First-principles data

Compound & System & Theory & Remark & log₁₀(k$_1$/s⁻¹), forward step, per site with θ = 1 for each adsorbed reactant, T = 200 °C & log₁₀(k$_1$/s⁻¹), forward step, per site with θ = 1 for each adsorbed reactant, T = 300 °C & log₁₀(k$_1$/s⁻¹), forward step, per site with θ = 1 for each adsorbed reactant, T = 400 °C & log10(k$_{rev}$/s⁻¹) at 300 °C, per site at unit coverages \\
\hline
reaction Ru(chd)* + O* → Ru* + cyclo[CH(O)CH2CH2CHCHCH]* on Ru(10-11) & chd: 1,3-cyclohexadiene & harmonic transition-state theory on optB88-vdW//rev-vdW-DF2 & the same calculation in rev-vdW-DF2 missed its lab check on barriers; the saddle is only one stage's, and another may be higher; DFT didn't follow the whole path & -8.7 & -5.1 & -2.5 & 3.1 \\